compound  system  method  remark  saddle-point energy relative to the isolated reactants [eV]  surface reaction barrier starting from the adsorbed state [eV]  TS energy on the inhibited surface relative to that on the uninhibited surface, each at its best site [eV]  reaction energy to the adsorbed products, relative to the separated reactants [eV]
Ru(0001) with a (2×2) overlayer of 0.25 ML O in hcp hollow sites  reaction MoCl5 → MoCl4* + Cl* at a full inhibitor layer of aniline (bound by aniline → C6H6N* + ½ H2; 4.0 per nm²), less one molecule per cell,, lateral cell area: 1.76 nm²  rev-vdW-DF2//r2SCAN+rVV10  not checked against measurements  -2.14  0.74  1.35  -2.18